formula & space group & theory & result \\
\hline
Mn$_9$Cd$_3$CN$_2$ & No. 164 & SevenNet-0 (machine-learned potential) & E$_f$ -0.1 eV per atom \\
NbRu$_2$Zn & No. 225 & DFT-PBEsol & N(E) within ~0.2 eV of E$_F$ 0.876 states/eV per atom; ⟨v$_F$⟩ 3.540 10⁵ m/s; polycrystalline shear modulus in the Voigt-Reuss-Hill approximation 88.97 GPa; isotropic Young's modulus in the Voigt–Reuss–Hill (VRH) scheme 237.8 GPa; C$_{11}$ 322.7 GPa; C$_{12}$ 201.6 GPa \\
In$_3$TeS$_2$ & No. 164 & rev-vdW-DF2 & N(E) within ~0.4 eV of E$_F$ 0.280 states/eV per atom \\
RbZn$_4$As$_3$ & No. 123 & DFT-HSE06 & E$_f$ -0.4 eV per atom \\